Calculated properties

BaCdSbF (P4/nmm)
functional: r2SCAN+rVV10
formation energy: -2.05 eV per atom

HgTeO3 (P-1)
functional: r²SCAN
magnetic moment: 0.00 μB per atom

Fe3Si2O8 (P21/c)
functional: derived from the RPA on the spins' coupling (on r2SCAN+U's orbitals)
lead of the best antiparallel order over parallel spins by the RPA: 62 meV per magnetic atom

Chevrel LiMo6Se8
functional: PBEsol+DMFT at 600 K with a fixed double counting
magnetic ions' share of the states at the poorer edge of the gap by DMFT, taken as 0 if there is no gap or a wide band sets it: 0.00 %

MnNi7 (Fm-3m)
functional: PBEsol+DMFT at 600 K with a fixed double counting, paramagnetic
paramagnet's gap by DMFT: 0.0 eV
largest instantaneous local moment along one axis by DMFT: 3.72 μB
paramagnet's largest lasting local moment along one axis by DMFT: 3.57 μB

MgBeSi2P4 (I-4)
functional: LAK
volume: 19.0 Å³ per atom

Cd2TeSe (P-4m2)
functional: HSE06+D3
bulk modulus in HSE06: 51 GPa
shear modulus in HSE06: 14 GPa
Young's modulus in HSE06: 39 GPa
mean sound speed: 1.763 km/s
shear modulus of the softest plane and direction: 8.2 GPa

Li6Ti2O7 (C2/c)
functional: r²SCAN
bulk modulus: 123 GPa

ZnAl2Se2S2 (C2)
functional: r²SCAN
shear modulus: 29 GPa
Young's modulus: 73 GPa

Fe3B2 (P4/mbm)
functional: r²SCAN
shear modulus: 159 GPa
Young's modulus: 389 GPa

ZrNb2C3 (Immm)
functional: r2SCAN+DMFT at 600 K with a fixed double counting, paramagnetic
paramagnet's gap by DMFT: 0.0 eV
mass enhancement by DMFT: 1.04
instantaneous local moment by DMFT: 1.642 μB

C6ON4 (P2_1/c)
functional: evGW0
computed band gap: 8.61 eV